Simulation summary

| Crystal | System | Method | Remark | Binding energy Eb of the arsenic 3d5/2 level with respect to the vacuum level of the surface without adsorbates (calibrated to one measured line) [eV] |
|---|---|---|---|---|
| bare, unpassivated (110) GaAs | surface As atom (bonded to 3 Ga, and to Ga of the adsorbate; 0.2 Å below the adsorbate-free surface's top heavy atom; one of 2 alike) beside reacted GaEt3 (split into C4H10Ga (on As) and C2H5 (on Ga)), adsorbate coverage of 0.74 per nm² | PBEsol ΔSCF on r2SCAN+rVV10 geometries | its lab check passed, but had no case like this; its calibration, in a metal, may not carry over; other products may be lower | 45.74 |
| bare, unpassivated (110) In0.5Ga0.5As | surface As atom (bonded to 2 Ga and In, and to Mo of the adsorbate; 0.4 Å below the adsorbate-free surface's top heavy atom) beside intact adsorbed MoO2Cl2, adsorbate coverage of 0.69 per nm² | r2SCAN ΔSCF on r2SCAN+rVV10 geometries | its lab check passed, but had no case like this; the alloy is an ordered stand-in; its calibration, in a metal, may not carry over | 45.87 |